Crystal  Symmetry  System  Method  Remark  Result
thortveitite-type Ge2O7Sc2  -  -  HSE06  -  computed energy band gap 6.33 eV
Ba3I8Rb2  #12  -  HSE06  -  computed energy band gap 4.97 eV
Tl3TaSe4  I-43m  -  r²SCAN  -  V/N 31.7 Å^3/atom
SeSn2Te2  #62  -  r²SCAN+rVV10  -  area-averaged γ of the equilibrium crystal shape (ECS) 0.32 J m-2; area fraction of the dominant facet family in the Wulff shape 36 %; ECS flatness 1.23; equilibrium crystal shape (ECS) elongation 1.575; particle sphericity from the Wulff construction 0.90; energy of formation of a 5 nm nanocrystal -0.193 eV/atom
Ge2Ni2Pr  #139  hydrogen interstitial  r²SCAN  4f moments left out  binding energy of an extra hydrogen atom to the host lattice -0.17 eV; lattice volume expansion due to a single hydrogen interstitial 2.8 Å^3; change in total magnetization of the cell upon insertion of one H atom 0.00 μB
GeN2Sc3  #194  carbon interstitial  r²SCAN  -  binding energy of an extra carbon atom to the host lattice -2.01 eV; lattice volume expansion due to a single carbon interstitial 7.5 Å^3; change in total magnetization of the cell upon insertion of one C atom 0.00 μB
SrPd2Al  Pnma  (101) surface  r²SCAN  -  specific surface energy 0.76 J m-2
GeMgSb2  #122  (103) slab  r²SCAN+rVV10  -  specific surface energy 0.66 J m-2